Computed values

Mo (No. 229), B_i, most stable site, B next to 6 Mo, B taken from α-rhombohedral B / RPBE on rescaled r2SCAN geometries (remark: the same calculation in r2SCAN missed its lab check on heats of solution) / energy of solution ΔE_sol (ZPE not included) 1.53 eV
t-KNbO3(001) (space group P4mm) between TiC(001) electrodes in short circuit, 16 cation planes thick, ending in NbO2 below and KO above, rock-salt TiC strained to fit the film, abrupt single-domain model, polarized away from the top interface / PBEsol with a finer k-mesh on r2SCAN+rVV10 geometries (remark: the same calculation in HSE06 missed its lab check; the electrode is strained by up to 8.1%; sensitive to the k-mesh; carriers spilled into the film in r2SCAN+rVV10, so barriers and fields reflect a pinned band edge, not the interface) / conduction-band offset from the electrode Fermi level (P away from the interface) 0.13 eV / E_C − E_F at the interface that the polarisation points towards -0.36 eV / hole SBH at the interface on the tail side of the polarization vector 1.41 eV / hole SBH at the interface on the head side of the polarization vector 1.89 eV
antipolar Pbca ZrO2 (001) slab in vacuum (6 cation layers), indexed on a 10.1 × 5.3 × 5.1 Å cell, at -1.5% biaxial strain, bare / r2SCAN+rVV10 (remark: not checked against measurements) / mean effective coordination number CN_eff for cation plane 1 from the top surface and its counterpart from the bottom surface 5.0 / mean effective coordination number CN_eff for cation plane 2 from the top surface and its counterpart from the bottom surface 6.7 / mean effective coordination number CN_eff for cation plane 3 from the top surface and its counterpart from the bottom surface 6.8
CF4/Si(111):H, with each top-layer Si bonded to a single H, coverage 0.87 per nm², intact / r2SCAN+rVV10 / adsorbate net charge from Bader analysis -0.02 e / vacuum level shift ΔE_vac due to adsorption -0.02 eV
monoclinic (P21/c) ZrO2 with La on 6.25% and Ga on 6.25% of cation sites and compensating vacancies on 3.12% of O sites, stress-free, one quasi-random Zr28La2Ga2O62 cell / HSE (remark: not checked against measurements) / shortest pseudocubic lattice parameter 5.166 Å / intermediate pseudo-cubic cell parameter 5.207 Å / pseudocubic long-axis length 5.334 Å
low-density a-InGaZnO4 (ρ = 5.24 g/cm³), O atom (bonded to 1 In, 1 Ga and 2 Zn; to 2 In and 2 Zn without the defect; 2.26 Å from the defect) at an O vacancy (charge +2; the missing O was bonded to 2 Ga and 1 Zn; nearest metals Zn at 2.3 Å, Ga at 2.5 Å, Ga at 2.7 Å, In at 3.3 Å and Ga at 3.8 Å) / r²SCAN (remark: such values missed their lab check; a learned potential made the glass; includes a lasting rearrangement of the glass) / nuclear quadrupole coupling constant C_Q of ¹⁷O 2.18 MHz / electric field gradient asymmetry parameter 0.52
tetragonal SrTiO3 (No. 140), V_Sr-H_i, charge 0, spin 1/2, about C1 symmetry, nucleus: O with 2 Ti at 1.88 to 1.98 Å and 3 Sr at 2.61 to 2.78 Å, 2.77 Å from the atom with the most spin / PBEsol on HSE06 geometries (remark: this charge is never the stable one; some of the distortion may be the host's own; the sign means little, as η is near 1) / eQV_zz/h at the ¹⁷O nucleus -0.87 MHz
Si(001)-(2×1):Cl, reaction SiH2(g) + Cl* → SiH2Cl* (insertion in a surface bond) at a surface Ge atom next to Ge, 2.36 nm² cell / r2SCAN+rVV10 (remark: not checked against measurements; a structure isn't fully relaxed) / reactant adsorption energy (negative if bound) -1.88 eV / ΔE_rxn from the separated reactants to the product -3.32 eV